amorphous InGaZnO4 of low density (5.24 g/cm³), Zn atom (bonded to 5 O; to 4 O without the defect; 3.94 Å from the defect) at interstitial H (charge -1; as a hydroxyl; nearest metals In at 2.6 Å, In at 2.6 Å, Ga at 2.7 Å, Ga at 2.8 Å and In at 2.8 Å)
functional: HSE06 on r2SCAN geometries
remark: such values missed their lab check; a learned potential made the glass; metals trap two of the electrons, and in HSE06 such forms are almost never as stable as charge +1
quadrupole coupling C_Q of ⁶⁷Zn: 31.8 MHz